With r²SCAN+rVV10, we obtain for EtOH adsorbed on bare wurtzite ZnO(10-10) (coverage 0.75 per nm², intact) an adsorption energy (negative if bound) of -1.57 eV.
With RPBE-D3//r²SCAN+rVV10, we obtain for TiCl4 adsorbed at the bare (010) face of α-MoO3 (coverage 0.77 per nm², intact) (remark: not checked against measurements) an adsorption energy (negative if bound) of -0.34 eV.
Calculations on MoOCl4 on the Mo/Si-terminated (110) surface of tetragonal MoSi2 with optB88-vdW//rev-vdW-DF2 (remark: the same calculation in rev-vdW-DF2 missed its lab check) yield an adsorption energy (negative if bound) of -4.93 eV and a formation energy (against Mo(s), HCl(g), H2O(g) and H2(g)) of -6.09 eV.
With rev-vdW-DF2, we obtain for tBuCOOH adsorbed on Mo(110), with half a layer of O in threefold hollows (2×1) (coverage 0.89 per nm², intact) (remark: not checked against measurements) an adsorption energy (negative if bound) of -1.41 eV.